DFT results

Crystal & Symmetry & Method & Remark & ΔEf [eV atom⁻¹] \\
\hline
rhombohedral ZnAlPS & R3m & DFT (r2SCAN) & - & -0.9 \\
trigonal Al6AsN5 & P31m & LAK & doubtful: it includes the strain energy of another functional's geometry & -1.2 \\
rhombohedral Hf2BSe & R3m & DFT-PBEsol & - & -1.0 \\
hexagonal MoVS2Se2 & P-6m2 & rVV10 & - & -0.8 \\
monoclinic KBaBO3 & C2/m & DFT-PBEsol & - & -2.5 \\
hexagonal TaPdSi & P-62m & vdW-DF3-opt2 & doubtful: it includes the strain energy of another functional's geometry & -0.5 \\
InB4NAs4 & R3m & PET-MAD-S 1.6 (machine-learned potential) & - & -0.1 \\
TaRu5 & P-62m & PET-OMAD-S (machine-learned potential) & - & -0.1 \\
ZnAl2SnO6 & P-3m1 & r²SCAN+rVV10 & doubtful: it includes the strain energy of another functional's geometry & -2.4 \\
triclinic B6AsP3Sb2 & P1 & DFT (r2SCAN) & - & -0.1 \\
tetragonal RhCu4 & I4/m & OFR2 & - & 0.0 \\
WTi2C3 & Cm & hybrid DFT (HSE06) & - & -0.2 \\
orthorhombic ordered Mg0.8Hg0.2Se0.2Te0.8 & Imm2 & r²SCAN+D3(BJ) & doubtful: it includes the strain energy of another functional's geometry & -0.9 \\
trigonal AgCu4Al3 & P3m1 & hybrid DFT (HSE06) & doubtful: it includes the strain energy of another functional's geometry & 0.0 \\
cubic ordered Hf0.25Ti0.75RhAs & P-43m & r²SCAN+rVV10 & - & -1.0 \\
orthorhombic ZnSbI & Cmcm & HSE06+D3(BJ) & - & -0.5 \\